Compound  Case  Method  Remark  Arrhenius activation energy of the reaction from the adsorbed state (250 °C) [eV]  Log10 of the rate constant of the reaction from the adsorbed state in s⁻¹ (250 °C)  Log10 of the reverse rate constant in s⁻¹ (250 °C)  Log10 of the reaction probability per collision (250 °C)
amorphous SiO2 with 4.1 OH per nm²  reaction OH* + triazole → C2H2N3* + H2O (triazole = 1,2,4-triazole), 1.45 nm² cell, gas at 10 Pa  transition-state theory on rev-vdW-DF2//r2SCAN+rVV10  this method missed its lab check on sticking probabilities; one patch of a glass that a learned potential made; the slab has a lower form  1.36  -1.6  6.4  -8.6